Computed values

Q: What does r2SCAN give for Hg$_2$Ge$_2$PAs$_3$ (space group No. 5) (C2 site ordering, fraction of unlike pairs = 42%)?
A: The energy relative to the C2 order with 50% unlike pairs is 3.617 meV/atom.